Calculated properties

crystal  space group  method  result
triclinic MgBeAl4Si2N8  P1, No. 1  DFT-r2SCAN  computed lowest direct bandgap 5.22 eV
rhombohedral HfZr2C  R-3m, No. 166  DFT-r2SCAN  formation energy -0.53 eV atom⁻¹